Y4Hf4Zn7Cd (I4/mmm), close pair / HSE06 (remark: doubtful: it includes the strain energy of another functional's geometry) / interaction energy of the pair (negative for attraction): -0.058 eV